DFT results

LAK with a full core hole on r2SCAN geometries run on amorphous InGaZnO₄ (a-InGaZnO₄), O atom (neighbours Ga at 1.87 Å (which has 4 O), Zn at 1.96 Å (4 O), Zn at 2.14 Å (4 O), Ga at 2.24 Å (5 O)), non-defective cell, melt-quench realization 6, spectrum broadened by 1 eV, photon energies calibrated using the experimental ZnO peak (remark: not checked against measurements; a learned potential made the glass) finished: peak cross-section of the O K-edge absorption (1st of 2 peaks) = 1.21 Mb, peak cross-section of the O K-edge absorption (2nd of 2 peaks) = 0.36 Mb